Calculated properties

DFT (r2SCAN) gives SrPb₃F₈ [No. 139] a formation energy per atom of -2.98 eV per atom.